We ran r2SCAN on a neutral molybdenum-on-tantalum antisite (site 4 of 5) in MoTa7 (space group Pmmm) (simulation box of 32 atoms) and found that its largest shift of a host atom is 0.056 Å.

We ran r2SCAN on a neutral interstitial helium atom in Zr4PN2 (space group Cmcm) (simulation box of 28 atoms) and found that its largest shift of a host atom is 0.289 Å.